{"formula": "CaFe2Si2", "sg": "I4/mmm, tetragonal", "case": "+2% uniaxial deformation along [100], cell otherwise fixed", "xc": "PET-OMat-S (machine-learned potential)", "lowest zone-center optical phonon frequency (negative if imaginary) [cm-1]": 187.0}
{"formula": "Fe2Pd4CuPt", "sg": "Cmmm, orthorhombic", "case": "external pressure of 4 GPa", "xc": "MACE-MPA-0 (machine-learned potential)", "lowest zone-center optical phonon frequency (negative if imaginary) [cm-1]": 49.39}
{"formula": "Mg2PbGeAs4", "sg": "I-4", "xc": "MACE-MPA-0 (machine-learned potential)", "lowest zone-center optical phonon frequency (negative if imaginary) [cm-1]": 45.29}
{"formula": "Sc6SiGeC2", "sg": "Fm-3m, cubic", "xc": "GGA-PBEsol", "lowest zone-center optical phonon frequency (negative if imaginary) [cm-1]": 87.37}
{"formula": "SnTeH2", "sg": "R-3m", "xc": "rVV10", "lowest zone-center optical phonon frequency (negative if imaginary) [cm-1]": -391.7}
{"formula": "SnSi2Ge3", "sg": "P3m1", "xc": "r²SCAN", "lowest zone-center optical phonon frequency (negative if imaginary) [cm-1]": 37.38}
{"formula": "C6N6O3", "sg": "P63/m, hexagonal", "xc": "MACE-MPA-0+D3(BJ) (machine-learned potential)", "lowest zone-center optical phonon frequency (negative if imaginary) [cm-1]": 50.29}
{"formula": "CaIn3", "sg": "Pm-3m", "xc": "DFT-LDA", "lowest zone-center optical phonon frequency (negative if imaginary) [cm-1]": 78.01}
{"formula": "Ti2VMoN2", "sg": "Imm2", "xc": "MACE-MPA-0 (machine-learned potential)", "lowest zone-center optical phonon frequency (negative if imaginary) [cm-1]": 133.4}
{"formula": "InGa5As6", "sg": "P31m, trigonal", "case": "uniaxial strain ε = -3% along [11-20]", "xc": "HSE", "lowest zone-center optical phonon frequency (negative if imaginary) [cm-1]": 56.02}
{"formula": "MgCdZn3S5", "sg": "R3m, rhombohedral", "xc": "r²SCAN", "lowest zone-center optical phonon frequency (negative if imaginary) [cm-1]": 36.06, "average high-frequency dielectric constant": 5.079, "orientationally averaged refractive index in the long-wavelength limit": 2.254}
{"formula": "InSbV2O8", "sg": "P2", "case": "on the lattice of BiSbV2O8", "xc": "GGA-PBEsol", "lowest zone-center optical phonon frequency (negative if imaginary) [cm-1]": -64.73}
{"formula": "Nb2Co", "sg": "I4/mcm", "case": "-1.5% biaxial strain in the (110) plane", "xc": "GGA-PBEsol", "lowest zone-center optical phonon frequency (negative if imaginary) [cm-1]": 135.5}
{"formula": "KBa2AsO5", "sg": "Immm, orthorhombic", "xc": "GGA-PBEsol", "remark": "doubtful: two programs disagree under PBEsol", "lowest zone-center optical phonon frequency (negative if imaginary) [cm-1]": -194.7}
{"formula": "TaNbMo8", "sg": "Cmmm, orthorhombic", "case": "(001) biaxial strain, ε∥ = +2%, ε⊥ = 0", "xc": "GGA-PBEsol", "lowest zone-center optical phonon frequency (negative if imaginary) [cm-1]": 103.7}
{"formula": "ScZrGa", "sg": "P4/nmm, tetragonal", "xc": "SevenNet-l3i5 (machine-learned potential)", "remark": "doubtful: it relaxed to a cell whose proportions differ from the given one's by over 8%", "lowest zone-center optical phonon frequency (negative if imaginary) [cm-1]": 64.41}
{"formula": "Sn7C", "sg": "Pmm2, orthorhombic", "case": "uniaxial strain ε = +0.75% along [001]", "xc": "GGA-PBEsol", "lowest zone-center optical phonon frequency (negative if imaginary) [cm-1]": 31.63}
{"formula": "Zr5NbAu2", "sg": "P-4m2, tetragonal", "xc": "HSE", "lowest zone-center optical phonon frequency (negative if imaginary) [cm-1]": 92.33}
{"formula": "Sc2SnP", "sg": "Cmcm, orthorhombic", "case": "lattice parameters set to Sc2GaP values", "xc": "r²SCAN", "lowest zone-center optical phonon frequency (negative if imaginary) [cm-1]": 70.78}
{"formula": "Pd9Al2Cd", "sg": "P-3m1, trigonal", "xc": "GGA-PBEsol", "lowest zone-center optical phonon frequency (negative if imaginary) [cm-1]": 33.51}
{"formula": "Cd2HgZnS4", "sg": "P-4m2, tetragonal", "xc": "PET-MAD-S 1.6 (machine-learned potential)", "lowest zone-center optical phonon frequency (negative if imaginary) [cm-1]": 23.41, "average κL at 300 K [W/(m·K)]": 1.313, "lattice contribution to the thermal conductivity normal to the c axis at 300 K [W/(m·K)]": 1.630, "lattice thermal conductivity in the c direction at 300 K [W/(m·K)]": 0.679, "mean phonon thermal conductivity κph at 300 K, excluding phonon-isotope scattering [W/(m·K)]": 1.339}
{"formula": "MgZn5Te6", "sg": "P3m1", "xc": "r²SCAN", "lowest zone-center optical phonon frequency (negative if imaginary) [cm-1]": 24.11, "average high-frequency dielectric constant": 7.258, "orientationally averaged refractive index in the long-wavelength limit": 2.694}
{"formula": "CaY2InS", "sg": "P4/mmm, tetragonal", "xc": "HSE", "lowest zone-center optical phonon frequency (negative if imaginary) [cm-1]": 45.12}
{"formula": "Cu4MnSe4", "sg": "I-42m, tetragonal", "case": "external pressure of 8 GPa", "xc": "GGA-PBEsol", "lowest zone-center optical phonon frequency (negative if imaginary) [cm-1]": 51.59}